First-principles data

According to DFT-HSE06, ZnCd$_2$S$_3$ (Cm, no. 8) has a theoretical largest E$_g$ near the Fermi energy of 2.374 eV and a theoretical HOMO-LUMO energy gap ΔE$_{HL}$ of 2.374 eV. At the DFT-PBEsol level, the (10-10) surface of La3ZnIn2 (P-3m1) (9.4 Å film) shows an electron work function of 3.23 eV. According to r²SCAN+D3(BJ), ordered TaSe$_{1.25}$S$_{0.75}$ (Cm, no. 8) has a mass density of 7.814 g/cm^3, an average nearest-neighbor distance of 2.513 Å, a lattice parameter along the a axis of 11.89 Å, a unit-cell parameter b of 6.871 Å, a unit-cell parameter c of 7.515 Å and an angle β between the conventional lattice vectors a and c of 122.7 deg. At the AM05 level, the point defect Va$_{Ag}$ (q = 0) (5-fold site) in Al$_2$Ag$_2$La (P4/nmm, no. 129) (40 atoms per supercell) shows a density of states within about 0.4 eV of the Fermi energy of 0.611 states/eV per atom. At the PET-MAD-S 1.6+D3(BJ) (machine-learned potential) level, the chalcopyrite In$_{0.5}$Ga$_{0.5}$Sb(110) surface (slab thickness = 13.4 Å) shows a surface energy of 0.62 J/m². At the r²SCAN+SOC level, Ga$_2$InRhSc$_4$ (R$\bar{3}$m, no. 166) (remark: doubtful: it includes the strain energy of another functional's geometry) shows a ΔH$_f$ of -0.70 eV atom⁻¹. According to DFT-r2SCAN, the point defect Na$_{K}$ in potassium tetrafluorobromate (I4/mcm, no. 140) (1/4 substitution) has a substitution energy E$_{sub}$ of 0.54 eV. At the PET-OMat-S (machine-learned potential) level, the point defect Pt$_{Ni}$ in NiCr$_2$B$_2$ (Immm, no. 71) (1/7 substitution) shows a substitution energy E$_{sub}$ of 1.21 eV. At the DFT-r2SCAN level, the WSnCdO$_6$(100) surface (P4$_2$nm, no. 102) (slab thickness = 4.8 Å) shows an E$_{vac}$ − E$_{CBM}$ of 4.50 eV. At the vdW-DF2 level, AgPt$_2$Mg$_4$ (R$\bar{3}$m, no. 166) shows a density of states within about 0.4 eV of the Fermi energy of 0.331 states/eV per atom. At the HISS level, the NiRhBa$_2$(11$\bar{2}$0) surface (R3m, no. 160) (slab thickness = 8.5 Å) (remark: doubtful: it includes the strain energy of another functional's geometry) shows a surface energy of 0.31 J/m². According to DFT-r2SCAN, the ordered In$_{0.6}$Al$_{0.4}$As$_{0.8}$Sb$_{0.2}$(100) surface (Imm2, no. 44) (slab thickness = 8.5 Å) has an ionization energy of 5.13 eV. At the DFT-PBEsol level, the point defect Ga$_{In}$ (site 1 of 3) in In$_8$PdY$_2$ (P4/mmm, no. 123) (1/24 substitution) shows a substitution energy E$_{sub}$ of 0.00 eV. At the DFT-HSE06 level, Ba substituting for Cs in Cs2NaCeCl6 (Fm-3m) (1 in 8) shows a theoretical HOMO-LUMO energy gap ΔE$_{HL}$ of 0.218 eV, a total spin moment m$_s$ of the cell of 5 Bohr magnetons and a maximum site-projected spin moment of 1.070 Bohr magnetons. At the DFT-PBEsol level, ordered Bi$_2$S$_{2.5}$Se$_{0.5}$ (C2/m, no. 12) (remark: doubtful) shows a conduction-band effective mass of 0.18 m₀. According to DFT-r2SCAN, the Cu$_2$NiBa(11$\bar{2}$0) surface (R3m, no. 160) (slab thickness = 8.3 Å) has a density of states within about 0.2 eV of the Fermi energy of 0.516 states/eV per atom. According to DFT-r2SCAN, Pd$_6$Fe$_{16}$VMn (Fmmm, no. 69) (remark: doubtful: it includes the strain energy of another functional's geometry) has a ΔH$_f$ of 0.01 eV atom⁻¹. According to BEEF-vdW, a neutral He interstitial in FePd6Zn5 (C2/m) (24-atom cell) has a density of states within about 0.4 eV of the Fermi energy of 0.389 states/eV per atom, a near-E$_F$ spin polarization of -38.11 %, a total spin moment m$_s$ of the cell of 6.673 Bohr magnetons and a maximum site-projected spin moment of 3.012 Bohr magnetons. At the PBEsol+DMFT level, InZnTi$_4$O$_2$ (P$\bar{6}$m2, no. 187) shows a maximum dynamically screened moment of a d shell in the paramagnetic state of 0.233 Bohr magnetons and a maximum short-time (τ = 0) d-shell moment of 1.641 Bohr magnetons. At the PET-OMAD-S+D3(BJ) (machine-learned potential) level, the ordered In$_{0.4}$Ga$_{0.2}$Al$_{0.4}$Sb(100) surface (I$\bar{4}$m2, no. 119) (slab thickness = 6.7 Å) shows a surface energy of 0.76 J/m². According to r²SCAN+D3(BJ)-ATM, the ordered Ba$_{0.5}$Sr$_{0.5}$Ge(010) surface (Pmc2$_1$, no. 26) (slab thickness = 12.5 Å) has a density of states within about 0.2 eV of the Fermi energy of 0.655 states/eV per atom. According to mBEEF, the Ba$_5$P$_4$(001) surface (Cmce, no. 64) (slab thickness = 8.3 Å) has an E$_{vac}$ − E$_{CBM}$ of 1.29 eV. According to DFT-PBEsol, O substituting for N in Sc3SnCN (P-3m1) (1 in 6) has a substitution energy E$_{sub}$ of -2.19 eV. At the HSE12s+SOC level, the ScLa$_3$O$_6$(010) surface (Amm2, no. 38) (slab thickness = 14.0 Å) shows an E$_{vac}$ − E$_{CBM}$ of 1.61 eV. According to DFT-r2SCAN, Ti$_2$TaSi$_3$ (P2/m, no. 10) has a density of states within about 0.2 eV of the Fermi energy of 0.545 states/eV per atom. According to DFT-r2SCAN, the point defect Cl$_{Te}$ in PtK$_2$Te$_2$ (C2/m, no. 12) (1/14 substitution) has a theoretical largest E$_g$ near the Fermi energy of 0.611 eV and a theoretical HOMO-LUMO energy gap ΔE$_{HL}$ of 0.000 eV. According to DFT-HSE06, LiVTiSe4 (Cm) has a density of states within about 0.2 eV of the Fermi energy of 0.057 states/eV per atom, a near-E$_F$ spin polarization of 53.66 % and a maximum site-projected spin moment of 1.818 Bohr magnetons. At the PET-OMAD-S (machine-learned potential) level, the point defect Li$_{Ga}$ in GaAgAu$_5$ (P4/mmm, no. 123) (1/4 substitution) shows a substitution energy E$_{sub}$ of -0.14 eV. At the DFT-HSE06 level, the CuNiPdLa$_2$(010) surface (P2$_1$/m, no. 11) (slab thickness = 4.1 Å) shows a density of states within about 0.2 eV of the Fermi energy of 0.736 states/eV per atom. According to DFT-r2SCAN, the point defect Va$_{Mn}$ (q = 0) in Cu$_5$Pt$_2$Mn (Pbam, no. 55) (32 atoms per supercell) has an avg. 1NN radial relaxation around the defect (+ outward, − inward) of -0.043 Å and a maximum displacement of a host atom from its unrelaxed position of 0.079 Å. At the DFT-HSE06 level, Ta substituting for Nb in TiNb2Mo3 (P4/mmm) (1 in 8) shows a density of states within about 0.4 eV of the Fermi energy of 0.918 states/eV per atom. At the HISS level, the Mg$_3$S$_2$Se(010) surface (Immm, no. 71) (slab thickness = 10.6 Å) shows a theoretical smallest direct gap of 4.078 eV.